First-principles data

Formula & Space group & System & Functional & Remark & Result \\
\hline
bare Ru(0001) & - & band of the symmetric C-H stretch of CH3 bonded to Pt (3 modes per cell) at the reacting site after the step Pt(MeCp)Me3 → C9H15Pt* + H* (Pt(MeCp)Me3 dissociates at a C-H bond of the ring's methyl), 1.0 nm² cell & PBEsol & the product may have lower forms & avg. bond length (stretching bonds) 1.102 angstrom \\
Si(NH$_{2}$)$_{2}$(OH)-NHSiH$_{3}$ + H$_{3}$O⁺ acid hydrolysis reaction in water (Si–N cleavage, silicon nitride cluster model) & - & etchant 1 mol dm⁻³, 1 additional explicit solvent water, associative mechanism & DLPNO-CCSD(T)/CBS//B3LYP-D4 plus ωB97M-V/SMD solvation & this method missed its lab check; the change with temperature is unreliable; probably overstates the barrier, as another protonated group would leave first; with so few waters the barrier may be far off; ωB97M-V's Si-N barriers are far below those from measured etch rates & log10(k$_{Eyring}$/s⁻¹) per bond at 80 °C with 1 mol/L etchant -2.8; log10(k$_{Eyring}$/s⁻¹) per bond at 160 °C with 1 mol/L etchant -0.3 \\
interstitial Mo in a-SiCN:H with 21 at.% H & - & charge state q = +3, lowest-energy site per supercell, averaged over supercells & r²SCAN & this method missed its lab check; the glass is a bond-switching model; the guest binds to a flaw of the glass in some cells & minimum interatomic distance to Mo 1.81 angstrom \\
the reactant complex of the gas-phase ligand exchange HfH2F2 + AlH3 → HfH3F + AlH2F & - & singlet & r²SCAN-D4//ωB97X-D3(BJ) & not checked against measurements & enthalpy at 298 K with respect to the infinitely separated reactants -165.0 kJ mol⁻¹ \\
amorphous oxide with a metal composition of In:Ga:Zn = 2:3:1 & - & O atom (bonded to 2 In, 1 Ga and 1 Zn; 3.36 Å from the defect) at an O vacancy (charge 0; the missing O was bonded to 1 In and 2 Ga; nearest metals Ga at 1.6 Å, In at 1.7 Å, Ga at 2.2 Å, Zn at 2.9 Å and In at 3.1 Å) & r²SCAN & such values missed their lab check; a learned potential made the glass; the sign means little, as η is near 1 & C_Q (e²qQ/h) of ¹⁷O 2.01 MHz; quadrupole asymmetry parameter η 0.93 \\
Mo & Im$\bar{3}$m & randomly distributed Re_Mo substitutional defects, N$_{defects}$/N$_{sites}$ = 25.0/100 & PBEsol & - & RMS atomic displacement from lattice sites 0.02 angstrom; largest principal lattice strain in any cell vs. the perfect crystal at the same volume (±2 points) 0.2 % \\
one Cl2 molecule on free-standing monolayer h-BN with a triangular 16-atom hole (ten B and six N) whose 12 rim atoms are replaced by O & - & relaxed defect with distinct sides, one designated upper & rev-vdW-DF2 on r²SCAN+rVV10 geometries & r2SCAN+rVV10 missed its lab check on the few such cases measured & adsorption energy (in its physisorption well on the way in from above, negative if bound) -0.237 eV \\
diffusion of the pair of substitutional W and a vacancy on Ti sites along the (011) twin boundary in C54 TiSi2 & - & axis convention a < b < c (shortest to longest) & RPBE & not checked against measurements & diffusion barrier along [100] 4.36 eV; diffusion barrier along [01$\bar{1}$] 4.18 eV; minimum migration barrier over directions, relative to the bulk value -1.00 eV; migration barrier in the easiest direction minus the bulk's, plus the segregation energy -1.31 eV \\
4H-SiC & - & F–Ti defect pair (F$_\text{C}$–Ti$_\text{Si}$), lowest-energy structure taken separately for each charge & HSE06 & not checked against measurements & relaxation volume in charge state +3 with the Fermi level at the valence band maximum 7.9 Å³; charge-state +3 relaxation volume, Fermi level pinned to the conduction band edge 9.0 Å³; gradient of formation energy against tensile biaxial strain, (001) plane, charge +3, p-type limit (E$_{F}$ at VBM) -343 meV/%; strain derivative of the defect formation energy for uniaxial stress along [100] (tensile strain positive), charge state +3, E$_{F}$ at the VBM, minimum over defect orientations -145 meV/%; maximum strain derivative of the defect formation energy over orientations, uniaxial tension along [100], charge state +3, Fermi level at the VBM -120 meV/% \\
hydroxylated anatase TiO2(001), with 4.7 terminal OH per nm² & - & Xe atom (no bond to the surface) of reacted XeF2 (split into Xe (with no bond to the surface) and 2 × F (on Ti)), coverage 0.78 per nm² & HSE06 ΔSCF on r²SCAN+rVV10 geometries & not checked against measurements; the real surface's full reconstruction is left out; other products may be lower & E$_{B}$(Xe 3d5/2) − E$_{B}$(Xe 3d5/2 of Xe bonded to 2 F in gas-phase XeF$_{2}$) -4.72 eV \\
(0001) face of alpha-quartz SiO$_{2}$ bearing 9.7 geminal silanols per square nanometer & - & etch step (*O)2SiCl2 + HCl(g) → (*O)SiCl3 + *OH (HCl breaking the Si-O back bond), 1.44 nm² slab model & rev-vdW-DF2//r²SCAN+rVV10 & not checked against measurements & energy of adsorption before reaction (negative = favourable) -0.26 eV; reaction energy from separated reactants to product 0.85 eV; relative energy of the product at the best site found (separated reactants as zero) 0.21 eV \\
IrO2 & P42/mnm & rutile-type structure, in shear on (001) along [010], other stresses relaxed & PBEsol & - & Cauchy shear stress at 21% shear strain 23.6 GPa; Cauchy shear stress at 24.5% shear strain 27.5 GPa; Cauchy shear stress at 28% shear strain 31.1 GPa; Cauchy shear stress at 31.5% shear strain 34.1 GPa; Cauchy shear stress at 34% shear strain 35.2 GPa; Cauchy shear stress at 35% shear strain 35.2 GPa \\
single Br atom inserted into amorphous TaN & - & in one cell, at the most stable site, with nearby atoms Ta 2.55, N 2.81, N 2.84, N 2.86, Ta 2.86, Ta 2.92, Ta 3.00, Ta 3.06, Ta 3.14 Å away & r²SCAN & a learned potential made the glass & partial charge on bromine from Bader analysis -0.65 e; approximate V̄_Br per atom 13.7 Å³; maximum host-atom displacement (N atom) 1.39 angstrom \\
reaction of MoI$_{4}$ with H$_{2}$O$_{2}$ to form Mo(OOH)I$_{3}$ and HI in the gas phase & - & - & ωB97X-D3(BJ) & - & length of the reacting Mo–I bond in the first reactant 2.53 angstrom; Mo-I Mayer BO (reacting bond, reactant 1) 1.28; Mo Hirshfeld charge (first reactant) 0.34 e; length of the reacting H–O bond in the second reactant 0.97 angstrom; MBO(H–O) for the reacting bond in the second reactant 0.98 \\
V2AlC & P63/mmc & N migration by the interstitial mechanism, in the fastest direction, within the (001) plane & PBEsol + harmonic transition-state theory on rescaled r²SCAN geometries and vibrations & not checked against measurements; one saddle of the network is mostly a move of host atoms, with an assumed prefactor; most of the impurity would be trapped at vacancies, so a measured diffusivity would be lower & log10 diffusivity (m²/s, T = 100 °C) -32.4; log10 diffusivity (m²/s, T = 400 °C) -20.6; log10 diffusivity (m²/s, T = 800 °C) -15.1; activation energy for diffusion from the Arrhenius slope at 400 °C 1.97 eV; log10 D$_{0}$ (D$_{0}$ in m²/s, T = 400 °C) -5.9 \\
antipolar orthorhombic (Pbca) Hf0.5Zr0.5O2 with N on 3.12% of the anion sites and compensating vacancies on 1.56% of the O sites & - & clamped to the polar phase's (001) plane at 0% biaxial strain, in its own lowest orientation, one quasi-random Hf16Zr16O61N2 cell & r²SCAN+rVV10 & - & average QTAIM atomic charge of Hf 2.71 e; average QTAIM atomic charge of Zr 2.68 e; average QTAIM atomic charge of O -1.36 e; average QTAIM atomic charge of N -1.71 e \\